{"formula": "wurtzite aluminium nitride", "case": "V_N–Hf_Al pair, charge 0, spin 1, about Cs symmetry, nucleus: Al with 4 N at 1.89 to 1.93 Å, 4.82 Å from the atom with the most spin", "xc": "DD-PBE0 on HSE06 geometries", "quadrupole coupling constant CQ(²⁷Al) [MHz]": 3.98, "net unpaired spin inside the atomic Voronoi polyhedron [electrons]": 0.007}
{"formula": "adsorbate-free NiAl(110)", "case": "ordered monolayer of the amine C12H27N (R-NH2 → RNH2*, R = dodecyl), 4.33 molecules per nm², 1 per cell", "xc": "r²SCAN+rVV10 on rev-vdW-DF2 geometries", "remark": "this kind of calculation missed its lab check; such changes were mostly too negative", "change in work function after coating (Δφ) [eV]": -3.05}
{"formula": "ZrSi2 (zirconium disilicide)", "sg": "Cmcm", "case": "interstitial fluorine (F_i) diffusion, in the slowest direction, along [010]", "xc": "r²SCAN + harmonic transition-state theory", "remark": "not checked against measurements; most of the impurity would be trapped at vacancies, so a measured diffusivity would be lower", "log10 of the diffusion coefficient in m²/s at 100 °C": -25.7, "log10 of the diffusion coefficient in m²/s at 400 °C": -16.8, "log10 of the diffusion coefficient in m²/s at 800 °C": -12.7, "diffusion activation energy Q (from the slope of the Arrhenius plot at 400 °C) [eV]": 1.48, "log₁₀[D₀/(m² s⁻¹)] at 400 °C": -5.7}
{"formula": "interstitial Pd in amorphous MoN", "case": "relaxed from the largest voids, mean over sites", "xc": "DFT-r2SCAN", "remark": "this method missed its lab check; a learned potential made the glass; some hops end in hardly any well; an estimate, as the glass settled further at some sites; the glass settled further at some sites; single hops understate the barrier to diffusion", "E_sol(TS) of the lowest-barrier hop, ref. bulk Pd [eV]": 2.20}
{"formula": "amorphous In-Ga-Zn-O (In:Ga:Zn = 1:4:1)", "case": "O atom (bonded to 2 Ga and 1 Zn; 3.46 Å from the defect) at interstitial H (charge +1; as a hydroxyl; nearest metals Ga at 2.3 Å, Ga at 2.6 Å, In at 2.7 Å, Zn at 3.0 Å and Ga at 3.2 Å)", "xc": "HSE06 on r²SCAN geometries", "remark": "such values missed their lab check; a learned potential made the glass", "oxygen-17 quadrupolar coupling C_Q [MHz]": -4.80}
{"formula": "Cu at the Σ3 (111)[1-10] symmetric tilt grain boundary in bcc W", "case": "interstitial, 1.44 solute atoms per nm²", "xc": "LAK + Landauer transport", "remark": "the same calculation in r2SCAN missed its lab check on pure metals' clean boundaries; may not be converged", "ΔRA relative to the clean boundary [fΩ m²]": -0.15, "area-normalized resistance [fΩ m²]": 1.53, "average reflection probability R [%]": 53.0, "conductance per area from the Landauer formula [×10¹⁵ S/m²]": 0.3464}
{"formula": "aqueous cleavage of the Si-N bond of SiCl(OH)2-NHSiH3 (a cluster model of nitride with leftover Cl) by OH⁻ with N(CH3)4⁺", "case": "3 further explicit waters, etchant at 1 mol/L, its parts already together, associative path", "xc": "ωB97M-V/SMD//B3LYP-D4", "remark": "this method missed its lab check; the change with temperature is unreliable; ωB97M-V's Si-N barriers are far below those from measured etch rates", "overall free-energy barrier ΔG‡ (80 °C, largest climb from the reactants or any earlier minimum) [kJ mol⁻¹]": 73.5, "base-10 logarithm of the per-bond Eyring rate in s⁻¹ at 80 °C and a pre-associated etchant concentration of 1 mol L⁻¹": 2.0}
{"formula": "OH-terminated α-cristobalite SiO2(101) with 4.9 single Si-OH groups per nm²", "case": "band of the O-H stretch of OH bonded to Si (one mode per cell) at the reacting site after the step Sn-O-H* + HfCl4 → Sn-O-HfCl3* + HCl (earlier: SnCl4 binds at O-H and loses Cl as HCl, then H2O replaces the grafted group's Cl with OH, releasing HCl (three times)), 1.6 nm² cell", "xc": "DFT-PBEsol", "remark": "such values missed their lab check in r2SCAN+rVV10; the product may have lower forms", "vibrational frequency in the harmonic approximation [cm-1]": 3641}
{"formula": "monoclinic HfO2", "sg": "P21/c", "case": "Si on Hf's site next to Ta on Hf's site, charge 0, spin 1/2, about C1 symmetry, nucleus: O with 1 Ta at 2.04 Å and 2 Hf at 2.10 to 2.14 Å, 2.77 Å from the atom with the most spin", "xc": "PBEsol on HSE06 geometries", "¹⁷O Fermi contact term [MHz]": -38.1, "electron–nuclear dipolar coupling constant T for ¹⁷O (A∥ = A_iso + 2T) [MHz]": -3.08, "CQ(¹⁷O) [MHz]": -1.39, "net unpaired spin inside the atomic Voronoi polyhedron [electrons]": 0.045}
{"formula": "clean MgO(100) slab", "case": "reaction Mg* + 2 HCl(g) + NMe3(g) → Mg vacancy holding 2 H + MgCl2(NMe3)(g) at a top Mg atom (originally bonded to 5 O), 1.41 nm² cell", "xc": "ωB97M-V//r²SCAN+rVV10", "remark": "not checked against measurements", "energy of the overall reaction per atom removed [eV]": -0.31}
{"formula": "diamond (carbon)", "case": "V_C–Mg_C pair, net spin 3 μB at charge -1 and 2 μB at charge -2", "xc": "DFT-HSE06", "remark": "the spin is unsure; such energies were too low in their lab check", "vertical optical emission energy, conduction band to defect, charge -1 before capture [eV]": 2.11, "vertical excitation energy from the defect level to the CBM, initial charge state -2 [eV]": 2.32, "vertical emission energy for radiative capture of a hole by the defect in charge state -2 [eV]": 2.97, "vertical hole photoionization energy of the defect in charge state -1 [eV]": 3.19}
{"formula": "4H-SiC (P63mc) doped with oxygen to 1.3×10²¹ cm⁻³ (2.78% of the carbon sites)", "case": "periodic array of neutral dopants, site beside 4 Si (quasi-cubic), at the undoped r2SCAN lattice, site symmetry m, no spin-orbit coupling", "xc": "DFT-r2SCAN", "remark": "not checked against measurements; another form is close in energy, and other methods may prefer it; other states lie between the host-like edges", "calculated doping-induced change in the separation of the host-like conduction and valence band edges [eV]": 0.065}